Simulation summary

Formula & Symmetry & Case & Method & Remark & Result \\
\hline
H2 Sr2 Te1 & I4/mmm, tetragonal & - & DFT (PBEsol) & without LO-TO splitting & top zone-centre optical mode 892 cm⁻¹ \\
pyrochlore Lu$_2$Ti$_2$O$_7$ & - & uniaxially strained by +1% along [001] & r2SCAN+rVV10+SOC & - & calculated minimum vertical band gap 3.047 eV \\
Ba2 O5 Rb1 Ta1 & Immm, orthorhombic & - & r2SCAN+D3(BJ) & doubtful & hole effective mass (harmonic mean over directions) 3.195 m0 \\
ordered Ga$_{0.25}$Al$_{0.75}$P$_{0.75}$Sb$_{0.25}$ & Cm, monoclinic & uniaxially strained by -2% along [010] & PET-OMat-S (machine-learned potential) & - & average volume per atom 22.8 Å³ per atom \\